Calculations on a Zn atom (neighbours O at 1.84, 1.85 and 1.96 Å; nearest metal Zn at 2.77 Å; 3.69 Å from the defect) at an O vacancy (charge +2; the missing O was bonded to 1 Ga and 3 Zn; nearest metals Ga at 1.8 Å, Zn at 2.0 Å, Zn at 2.3 Å, Zn at 2.5 Å and Ga at 2.9 Å) in amorphous In-Ga-Zn oxide (In:Ga:Zn = 1:1:4) with DFT (r2SCAN) (remark: not checked against measurements; a learned potential made the glass; without the cell's charged background, about 0.2 eV higher per unit of positive charge; with the core hole its sign may differ) yield a Zn 1s binding energy shift in the initial-state approximation, relative to the Zn mean in the pristine film of 0.90 eV and a Zn 1s binding energy shift without final-state effects, relative to the same atom in the absence of the defect of 1.31 eV.
Calculations on Hf–N bond cleavage in Hf(OH)$_3$-NHHf(OH)$_3$ (a cluster model of an oxidized hafnium nitride surface) by HF$_2$⁻ in aqueous solution (3 further explicit waters, etchant at 1 mol/L, a path on which the metal first binds the new group) with B3LYP-D4/C-PCM (remark: this method missed its lab check; rough, as its top isn't a saddle; the metal has fewer neighbors than in many solids, so may react far more easily than its film; the metal may hold too few waters; ωB97M-V's barriers on metals are below measured ones; forms with a further bridge, which can be much lower, were left out) yield a rise in G at 25 °C evaluated between the same two points as the ωB97M-V barrier of 55.3 kJ mol⁻¹.
Calculations on a single Hf adatom on Pd(111) with transition-state theory on r2SCAN+rVV10 with PBEsol's prefactor (remark: this method missed its lab check on barriers; the slab's magnetism may be an artefact; only a scale, as the barrier is under 3 kT) yield a Γ$_{hop}$ per path in the easiest direction at 250 °C of 2.2e+11 s⁻¹ and a Γ$_{hop}$ per path in the easiest direction at 400 °C of 3.6e+11 s⁻¹.
Calculations on a Sn atom (in C7H19N2Sn; bonded to 2 N and C, and to 2 O of the surface) of the adsorbed product of the step O-H* + Sn(iPr)(NMe2)3 → O-Sn(iPr)(NMe2)2* + HNMe2 on hydroxylated wurtzite ZnO(0001), with 5.6 bridging OH per nm² (coverage 0.92 per nm²) with PBEsol ΔSCF on r2SCAN+rVV10 geometries (remark: not checked against measurements; the slab has an unscreened polarization field; the product may have lower forms) yield a core-level Sn 3d5/2 binding-energy shift (relative to Sn bonded to 3 N and C in gaseous Sn(iPr)(NMe2)3) of -1.83 eV.
With optB86b-vdW on r2SCAN geometries, we obtain for cobalt diffusion by exchange with a vacancy in hexagonal TaN (tantalum nitride) [P-62m] (on Ta's site, paired with a vacancy of Ta, rich limits set by the pure elements or spontaneous vacancies, ignoring other compounds) (remark: the same calculation in r2SCAN missed its lab check; may not be converged with the cell's size; a lower path may be missing; diffusion in real samples may be far faster) an activation energy for diffusion including vacancy formation in the tantalum-rich limit of 6.43 eV and an activation energy for diffusion including vacancy formation in the nitrogen-rich limit of 3.75 eV.
Calculations on the H-decorated C_O defect in the near-interface region of a-Al$_2$O$_3$ on bixbyite In$_2$O$_3$(001) (6.2 Å into the bixbyite In2O3 from interface 1) with TASK (remark: one site in one model; a metastable level in HSE06; the passivant doesn't stay bonded at the defect; includes a wider rearrangement of the stack; an unsure charge correction; its depth differs with its charge; the same calculation in HSE06 missed its lab check) yield an ε(+5/+4) − E$_{VBM}$ of bixbyite In$_2$O$_3$ of 2.31 eV.
Calculations on a surface Ti atom (bonded to 8 Si, and to N of the adsorbate; 0.1 Å below the adsorbate-free surface's top heavy atom) beside intact adsorbed NH on clean C54 TiSi$_2$(001) surface (coverage 0.64 per nm²) with PBEsol ΔSCF on r2SCAN+rVV10 geometries (remark: its lab check passed, but had no case like this; the thin slab distorts; the surface is metastable, as it has a lower form; its calibration, in a metal, may not carry over) yield a Ti 2p3/2 binding energy (referenced to the Fermi level, calibrated to one measured line) of 453.80 eV.
With harmonic transition-state theory on optB88-vdW//rev-vdW-DF2, we obtain for the dissociation step *CH$_3$OH → *CH$_3$ + *OH on the (100) facet of Ir (remark: the same calculation in rev-vdW-DF2 missed its lab check on barriers) a base-10 logarithm of the forward reaction rate constant in s⁻¹ at 200 °C of -1.9, a base-10 logarithm of the forward reaction rate constant in s⁻¹ at 300 °C of 0.8, a base-10 logarithm of the forward reaction rate constant in s⁻¹ at 400 °C of 2.7, a log10 k$_b$ (s⁻¹ per site, unit coverages) at 300 °C of -4.5 and a log10 of the reactive sticking coefficient at 300 °C of -9.0.
Calculations on Ag on Al's site in YAG (Y3Al5O12) [Ia-3d] (on the 16a site with 6 O neighbours at a mean 1.92 Å) with hybrid DFT (HSE06) yield a maximum stable charge state, q$_{max}$ of 2 e and a lowest stable defect charge state of -2 e.
Calculations on the reaction Ni(CH2CHCH2)(Cp)* → Ni(CH2CHCH)(Cp)* + H* on Si-terminated NiSi2(111) precovered with 5.2 CH2CHCH2 per nm² (1.15 nm² cell) with rev-vdW-DF2 (remark: this method missed its lab check on clean surfaces' barriers; the surface itself rearranges; the layer rearranges into a lower form than its reference; the layer has a lower arrangement that the search missed; counts from the reactant's rearranged layer; the top may be too high, as its layer is in a higher form than the reactant's; the search may have missed a lower arrangement of the layer) yield an E$_{TS}$ − E$_{IS}$, with the adsorbed reactant as initial state of 1.96 eV.
With hybrid DFT (HSE06), we obtain for the complex formed by a titanium dopant on a hafnium site and the oxygen vacancy in orthorhombic HfO$_2$ (hafnium oxide) [Pca2$_1$] (charge -2, spin 1, on the O site with 4 Hf at a mean 2.18 Å, about C1 symmetry, nucleus: O with 3 Hf at 2.02 to 2.15 Å, 3.5 Å from the atom with the most spin) (remark: the electron may be partly the host's own) a spin-up minus spin-down p occupation in the atom's PAW sphere of 0.007 electrons.
With RPBE, we obtain for 3-atom Mn nucleus on a Rh(111) substrate (lowest form found, unreacted with the surface) (remark: the same calculation in r2SCAN+rVV10 missed its lab check) an island binding energy per atom with respect to well-separated adatoms (> 0 if bound) of 0.14 eV, a dissociation energy for loss of one atom as an isolated adatom of 0.31 eV and an average energy per atom needed to remove all atoms of the cluster from the surface to vacuum as free atoms of 3.20 eV.